Task: estimate the r2SCAN result for the Kᵢ-C(O) associate in α-quartz silicon dioxide (charge +1, C1 symmetry, atom: the defect's C, with 2 Si and 1 K as neighbours).
Answer: highest single-atom vibrational wavenumber with all other atoms frozen 945 1/cm, ν̃_E (intermediate-stiffness axis, all other atoms fixed) 441 1/cm and single-atom vibrational frequency in the softest direction with all other atoms frozen 384 1/cm

Q: What does HSE06 at r²SCAN's lattice give for the Siᵢ defect in diamond cubic silicon (charge +2, Td symmetry, atom: the defect's Si, with 10 Si as neighbours)?
A: The largest wavenumber from the one-atom partial Hessian (rest of the 64-site supercell frozen, one k-point) is 237 1/cm.

Task: estimate the r2SCAN result for the Cᵢ-P(Si) associate in 4H-silicon carbide (4H polytype, charge 0, Cs symmetry, atom: the defect's P, with 4 C as neighbours).
Answer: highest single-atom vibrational wavenumber with all other atoms frozen 638 1/cm, ν̃_E (intermediate-stiffness axis, all other atoms fixed) 504 1/cm and single-atom vibrational frequency in the softest direction with all other atoms frozen 498 1/cm

Q: What does r2SCAN give for the Sr(Hf)-C(O) associate in monoclinic hafnia (charge +2, at a 3-fold site of O, C1 symmetry, atom: the defect's C, with 2 O and 2 Hf as neighbours)?
A: The highest single-atom vibrational wavenumber with all other atoms frozen is 1091 1/cm, the ν̃_E (intermediate-stiffness axis, all other atoms fixed) is 916 1/cm and the single-atom vibrational frequency in the softest direction with all other atoms frozen is 571 1/cm.

Task: estimate the PBEsol at r²SCAN's lattice result for the Ti(Si)-P(Si) associate in beta-silicon nitride (P6₃/m) (charge +1, C1 symmetry, atom: the defect's P, with 4 N as neighbours).
Answer: highest single-atom vibrational wavenumber with all other atoms frozen 662 1/cm